Calculated properties

WC run on tetragonal ZrTiSi (space group I4/mmm) (remark: doubtful: it includes the strain energy of another functional's geometry) finished: total-energy difference E − E_P-62m = 24.91 meV/atom
HSE run on Ti2Si (space group I4/mcm) (remark: doubtful: it includes the strain energy of another functional's geometry) finished: total-energy difference E − E_P-62m = 2.89 meV/atom